Calculated properties

When the point defect Ag_Fe in L12 Fe3Ga (1 in 24) is calculated with DFT-r2SCAN, the substitution energy is 1.34 eV. When Pt substituting for Mo in γ-MoC in P-6m2 (1 in 18) is calculated with r2SCAN+rVV10, the substitution energy is 3.07 eV. When Na substituting for Si in Mg2SiO4 in Cmc21 (1 in 6) is calculated with DFT-r2SCAN (remark: doubtful), the substitution energy is 9.63 eV. When the point defect Hf_Sc in tetragonal ScGeTaO6 in P42nm, tetragonal (1 in 4) is calculated with SCAN+rVV10 (remark: doubtful: it includes the strain energy of another functional's geometry), the substitution energy is 0.76 eV. When Hf substituting for Ta in TaP in I41md (1 in 18) is calculated with r2SCAN+SOC, the substitution energy is -0.38 eV. We ran DFT-HSE06 on the point defect Na_In in rhombohedral In2O3 (1 in 16) (remark: doubtful: it includes the strain energy of another functional's geometry) and found that its substitution energy is 5.23 eV. We ran AM05 on Hf substituting for Ta (site 3 of 4) in Ta4NbN5 in Cm (1 in 12) (remark: doubtful: it includes the strain energy of another functional's geometry) and found that its substitution energy is -0.30 eV. When As substituting for Se in Cd3ZnS2Se2 in Cmm2 (1 in 8) is calculated with r2SCAN+D4, the substitution energy is 2.35 eV. We ran r2SCAN+rVV10 on the point defect Bi_Te (next to 1 Hg and 3 Zn) in trigonal HgZn3SeTe3 in P3m1, trigonal (1 in 12) and found that its substitution energy is 1.66 eV. We ran r2SCAN+D3(BJ) on the point defect Sc_Mo (site 1 of 2) in trigonal Mo2V2S7Se in P3m1, trigonal (1 in 6) (remark: doubtful: it includes the strain energy of another functional's geometry) and found that its substitution energy is 0.02 eV. When the point defect Ti_Ta in rhombohedral Ta2Nb2CrC5 in R-3m, rhombohedral (1 in 8) is calculated with DFT-r2SCAN, the substitution energy is -0.77 eV. We ran DFT-PBEsol on Zn substituting for Au in Pd2NiAu in P4/mmm (1 in 8) and found that its substitution energy is -0.87 eV. When the point defect P_Te in tetragonal AgHg2GaTe4 in I-42m, tetragonal (1 in 16) is calculated with r2SCAN+SOC (remark: doubtful: it includes the strain energy of another functional's geometry), the substitution energy is 0.83 eV. We ran DFT-HSE06 on In substituting for Au (site 3 of 3) in Sr2Au4Ga3Al in C222 (1 in 12) and found that its substitution energy is 0.81 eV. When the point defect Li_Ag (site 3 of 3) in tetragonal Ca2Ag4ZnAl3 in P-4m2, tetragonal (1 in 16) is calculated with DFT-PBEsol, the substitution energy is 0.62 eV. When the point defect Bi_Ta in a sheet of Hf2TaSSe5 (1 in 5) is calculated with BEEF-vdW (remark: doubtful: it includes the strain energy of another functional's geometry), the substitution energy is 1.35 eV. When the point defect Rh_Sn in rutile SnO2 in P42/mnm, tetragonal (1 in 16) is calculated with DFT-r2SCAN, the substitution energy is 3.40 eV. When the point defect O_C (next to 5 Nb and 1 Ti) in monoclinic TiNb2WC2 in Pm, monoclinic (1 in 8) is calculated with DFT-HSE06 (remark: doubtful: it includes the strain energy of another functional's geometry), the substitution energy is -2.38 eV. When Ag substituting for V in VPd3 in Pm-3m (1 in 8) is calculated with DFT-PBEsol (remark: doubtful), the substitution energy is -0.01 eV. We ran rev-vdW-DF2 on the point defect Bi_Ti in trigonal Ti2SnS6 in P-31m, trigonal (1 in 6) and found that its substitution energy is 3.88 eV. We ran BLYP on the point defect Mg_In in tetragonal PdAu2In in I-4m2, tetragonal (1 in 8) (remark: doubtful: it includes the strain energy of another functional's geometry) and found that its substitution energy is -1.52 eV. When Zn substituting for In in FePd6In in P4/mmm (1 in 4) is calculated with DFT-PBEsol, the substitution energy is 0.51 eV. When the point defect Mg_Bi in orthorhombic BiGaO3 in Pmc21, orthorhombic (1 in 6) is calculated with SevenNet-0 (machine-learned potential) (remark: doubtful: it relaxed to a cell whose proportions differ from the given one's by over 8%), the substitution energy is -1.98 eV. When the point defect Nb_Hf in rhombohedral HfTi5AlC3 in R3m, rhombohedral (1 in 4) is calculated with DFT-r2SCAN, the substitution energy is 0.08 eV. When the point defect As_S (site 2 of 3) in monoclinic NbW2S3Te3 in Cm, monoclinic (1 in 9) is calculated with rVV10, the substitution energy is 1.72 eV. When the point defect Tl_In in rhombohedral Ir3InB in R-3m, rhombohedral (1 in 7) is calculated with DFT-r2SCAN, the substitution energy is 1.53 eV. When the point defect Hf_Ti in B19 TiAu martensite (1 in 16) is calculated with optPBE-vdW (remark: doubtful: it includes the strain energy of another functional's geometry), the substitution energy is -0.09 eV. When the point defect Nb_Hf in monoclinic Hf2TiGeO8 in P2/m, monoclinic (1 in 4) is calculated with DFT-PBEsol, the substitution energy is 2.54 eV. We ran WC on K substituting for Rb (site 1 of 2) in RbSe in P31m (1 in 18) (remark: doubtful: it includes the strain energy of another functional's geometry) and found that its substitution energy is 0.00 eV. We ran SOGGA on the point defect Zr_Mo in A15 Mo3Sn (1 in 24) and found that its substitution energy is -0.75 eV. When Pb substituting for Ga (next to 1 As and 3 P) in Ga6P2As3Sb in Pm (1 in 12) is calculated with optB86b-vdW (remark: doubtful: it includes the strain energy of another functional's geometry), the substitution energy is 1.64 eV. We ran optPBE-vdW on the point defect In_Ti in cubic TiRh3 in Pm-3m, cubic (1 in 8) and found that its substitution energy is 2.03 eV.